Simulation summary

With HSE06, we obtain for O replacing P next to an In monovacancy in ZB InP (charge -1, spin 1/2, about Cs symmetry, nucleus: P with 3 In at 2.51 to 2.53 Å, 3.98 Å from the atom with the most spin, mean of 2 alike) (remark: the isotropic part lacks core polarization) a principal ³¹P hyperfine value (smallest in size) of 60.0 MHz, a principal ³¹P hyperfine value (middle in size) of 60.7 MHz and a principal ³¹P hyperfine value (largest in size) of 83.1 MHz.